DFT results

Task: estimate the r2SCAN result for a nanosheet of rhombohedral V₃CrSe₈ [No. 166] (2 monolayers).
Answer: net magnetic moment 0.5 μB per atom

Q: What does PBEsol give for a (101̄0) slab of hexagonal La₃IrNi₂Zn₃ [No. 189] (18.5-Å-thick slab)?
A: The surface energy is 1.2 J/m².

Task: estimate the r2SCAN result for monoclinic La₆BiSbO₆ [No. 8].
Answer: mean electron effective mass 0.86 electron masses

Q: What does PET-OMat-S (machine-learned potential) give for a neutral vacancy on the germanium sublattice in hexagonal Ca₂Cu₃Ge [No. 194] (vs. pure elements, 36 atoms/cell)?
A: The formation energy is 2.1 eV.